First-principles data

According to r²SCAN+rVV10, a rearranged, initially bare monoclinic HfO<sub>2</sub>(001) surface at an adsorbed HBr coverage of 8.5 nm⁻² (cell area 1.05 nm²) (remark: a rebuilt layer, which a real surface needn't reach; from a provisional projection) has an average Br–Hf ICOHP of added Br bonded to 1 Hf of -4.27 eV and an average Br–Hf ICOBI of added Br atoms coordinated to 1 Hf of 0.82.